Calculated properties

crystal  space group  case  functional  remark  result
Cu₂BiO₄  C2/c, #15  Pb replacing Bi, 1 in 4  r²SCAN  -  density of states within about 0.4 eV of the Fermi energy 0.323 states/eV per atom; spin polarisation in the vicinity of the Fermi level 36.85 %; largest local spin magnetic moment μ_spin 0.366 Bohr magnetons
KMnF₃  Pnma, #62  Fe replacing Mn, 1 in 8  r²SCAN  not the ground state  total magnetic moment per cell 39 Bohr magnetons; largest local spin magnetic moment μ_spin 4.423 Bohr magnetons
MgLa3Al  Cmcm  (001) surface, 5.4 Å film  HSE12  -  computed VBM–CBM gap 0.0 eV
VIr3  Pm-3m  W substituting for Ir, 1 in 24  HSE06  -  density of states within about 0.4 eV of the Fermi energy 0.382 states/eV per atom
TaMn₄Rh  F-43m, #216  vanadium replacing Mn, 1 in 16  r²SCAN  -  ΔE_sub -0.6 eV
L12 Ni3Ge  Pm-3m  Pt substituting for Ge, 1 in 8  WC  -  density of states within about 0.4 eV of the Fermi energy 0.988 states/eV per atom
MnV₂ZrO₆  R3, #146  neutral antisite Mn on the Zr sublattice, 40-atom cell, from the pure elements  PBEsol  -  formation enthalpy 4.1 eV
Ru₆CuRhAl₁₆  C2/m, #12  -  PBEsol  -  volume 14 A^3/atom
ordered In₀.₅Ga₀.₅O(10-10) surface  R-3m, #166  3.5 Å film  r²SCAN  -  E_vac − EF 5.3 eV
CdGa4Sb4S  Cm  -  PBEsol  -  volume 28 A^3/atom
MnSnSe₄  C2/m, #12  -  optB86b-vdW  -  density of states within about 0.2 eV of the Fermi energy 0.276 states/eV per atom; spin polarisation in the vicinity of the Fermi level 3.17 %; largest local spin magnetic moment μ_spin 2.990 Bohr magnetons
HMnNiO₃  Cmc2₁, #36  neutral Ni-site vacancy, 24-atom cell  r2SCAN0  -  computed highest occupied to lowest unoccupied eigenvalue gap 1.493 eV; total magnetic moment per cell 2 Bohr magnetons; largest local spin magnetic moment μ_spin 3.756 Bohr magnetons
HfCoGe₂(101) surface  P4/nmm, #129  10.4 Å film  r²SCAN  -  density of states within about 0.2 eV of the Fermi energy 0.581 states/eV per atom
BaZn₂Bi₂(10-11) surface  P-3m1, #164  10.8 Å film  PET-OMat-S (machine-learned potential)  -  γ_surf 0.2 J m⁻²
SrMnNiGe₂  I-4m2, #119  -  PBEsol  -  lowest zone-center optical phonon frequency (negative if imaginary) 86.56 cm-1
Mg2IrSi2  P4/mbm  neutral Ir interstitial, 40-atom cell, from the pure elements  PBEsol  -  formation enthalpy -0.2 eV